At the r2SCAN+D4 level, Sc6TaTe7I7 (P-3) shows a bulk modulus of 19 GPa. At the r2SCAN level, La3Al4 (Cmcm) shows a bulk modulus of 49 GPa.